DFT results

one Co atom adsorbed on Si(111) with each topmost Si atom capped by a single H by r²SCAN+rVV10 (remark: the adatom is metastable, as it's lower once it enters or rearranges the surface; it lies within the top layers, so is no ordinary adatom) => nearest-neighbor Si distance at the lowest-energy site 2.31 Å, adatom z coordinate at its ground-state site, with the clean surface's topmost atom at z = 0 -1.83 Å, adatom local spin magnetic moment, magnitude, by Hirshfeld analysis at the energetically most favourable site 1.10 Bohr magnetons